First-principles data

DD-RSH-CAM predicts that a S-on-Zn antisite (SZn) in Zn₄Se₃S [R3m] (site 3a at 0 0 0) has a (2+/+) level relative to the valence band maximum of 0.23 eV, a (2+/+) level's depth below the conduction band minimum of 2.86 eV, a (+/0) level relative to the valence band maximum of 0.68 eV, a (+/0) level's depth below the conduction band minimum of 2.42 eV, a (0/2-) level relative to the valence band maximum of 1.83 eV and a (0/2-) level's depth below the conduction band minimum of 1.26 eV.

DD-RSH-CAM gives K on Ba's site in Ba2LaTaO6 [C2/m] a (+/-) level relative to the valence band maximum of 1.79 eV and a (+/-) level's depth below the conduction band minimum of 4.52 eV.

DD-RSH-CAM predicts that Ni substituting for Li (NiLi) in Li₃SbO₄ (lithium orthoantimonate) [P2/c] (site 2e at 0 0.65 0.25) has a (2+/+) level relative to the valence band maximum of 0.94 eV and a (2+/+) level's depth below the conduction band minimum of 6.12 eV.

DFT-HSE06 gives Li substituting for Mg (LiMg) in Mg₂ZnN₂ [I4/mmm] a (0/-) level relative to the valence band maximum of 0.08 eV and a (0/-) level's depth below the conduction band minimum of 1.25 eV.